Simulation summary

compound, symmetry, case, measured, functional, remark, heat of formation [eV per atom]
Sn₄SbP₂, R-3m, -, -, DFT-PBEsol, -, 0.0
Zr₈Ga₂BC, P422, -, -, DFT (LDA), -, -0.4
Sr₂Pd₄AuGa₃, P-4m2, -, -, optB88-vdW, doubtful: it includes the strain energy of another functional's geometry, -0.7
GaAlS₃, Cmc2₁, -, -, DFT-r2SCAN, doubtful: it includes the strain energy of another functional's geometry, -1.0
millerite (NiS), R3m, -, "formation enthalpy = -82 kJ/mol (millerite, 298.15 K)", DFT-r2SCAN, -, -0.5
CoPd2PtSe6, R-3, -, -, DFT-HSE06, -, -0.3
Ag₇In₂Sn, Cm, -, -, PET-OMat-S (machine-learned potential), -, 0.0
ordered Ba₀.₅Ca₀.₅MgBi₂, Imma, -, -, optPBE-vdW, -, -0.6
Ru₄Co₉Cu, P3m1, -, -, DFT-PBEsol, -, 0.1
Fr₂TlAlF₆, Fm-3m, -, -, r²SCAN+D3(BJ), -, -3.2
InGa₂P₂Sb, Imm2, -, -, DFT-PBEsol, -, -0.2
SrGa5, P6/mmm, -, -, DFT-HSE06, doubtful: it includes the strain energy of another functional's geometry, -0.3
TeSeF, P-1, "two-dimensional structure, 1 monolayer", -, HSE06+D3(BJ), -, -0.6
Nb3WTe8, -, sheet, -, DFT-PBEsol, -, -0.3
Sc5AsSe5, C2/m, -, -, DFT-HSE06, doubtful: it includes the strain energy of another functional's geometry, -1.9
Au₅Cu₄, I4/mmm, -, -, DFT-r2SCAN, doubtful: it includes the strain energy of another functional's geometry, 0.0
Mg12S10TeSe, C2, -, -, TPSS, doubtful: it includes the strain energy of another functional's geometry, -1.4
Ag8Sn3, C2/m, -, -, DFT (LDA), doubtful: it includes the strain energy of another functional's geometry, 0.0
BiSbS₃, C2/m, -, -, DFT (LDA), doubtful: it includes the strain energy of another functional's geometry, -0.4
ordered RuGe₀.₅Si₀.₅, P2₁, -, -, LAK, doubtful: it includes the strain energy of another functional's geometry, -0.4
WCr4, I4/m, -, -, DFT-HSE06, doubtful: it includes the strain energy of another functional's geometry, 0.9
ordered Al₀.₂₅In₀.₅Ga₀.₂₅P₀.₂₅As₀.₇₅, Cm, -, -, PET-MAD-S 1.6+D3(BJ) (machine-learned potential), -, -0.4
SrAl₂Te₄, P4/nbm, -, -, DFT-HSE06, -, -1.0
Cu₅Sn, R32, -, -, vdW-DF3-opt2, -, 0.0